First-principles data

[r²SCAN+rVV10] scandium indium zirconium selenide Sc3In3ZrSe8 (space group R-3m): Drude plasma energy ħΩ_p = 0.30 eV, square root of the mean-square Fermi velocity = 2.29 ×10⁵ m/s, ħω_p,min = 0.26 eV, maximum plasma energy ħω_p = 0.38 eV
[r²SCAN+rVV10] Y6InSi2Se3 (space group C2/m): Drude plasma energy ħΩ_p = 2.12 eV, square root of the mean-square Fermi velocity = 3.52 ×10⁵ m/s, resistivity–mean free path product (ρλ) = 42.4 ×10⁻¹⁶ Ω m², ħω_p,min = 1.60 eV, maximum plasma energy ħω_p = 2.36 eV, ρ_0λ along the best axis = 34.3 ×10⁻¹⁶ Ω m²